{"formula": "Y2IrSi(010) slab", "sg": "Amm2, No. 38", "case": "4.1 Å thin film", "xc": "hybrid DFT (HSE06)", "theoretical band gap [eV]": 0.0}
{"formula": "MgPt2In(100) slab", "sg": "I4/mmm, No. 139", "case": "8.3 Å thin film", "xc": "DFT (PBEsol)", "remark": "doubtful", "density of states within about 0.2 eV of the Fermi level [states/eV per atom]": 0.439}
{"formula": "Zr2CrN3(010) slab", "sg": "Immm, No. 71", "case": "6.7 Å thin film", "xc": "PBEsol+DMFT", "largest lasting moment of a d shell in the paramagnet [μB]": 3.294, "largest instantaneous moment of a d shell [μB]": 3.508}
{"formula": "AsTeS2", "sg": "P1, No. 1", "xc": "hybrid DFT (HSE06)", "theoretical widest gap near the Fermi level [eV]": 1.389, "theoretical gap between filled and empty levels [eV]": 1.389}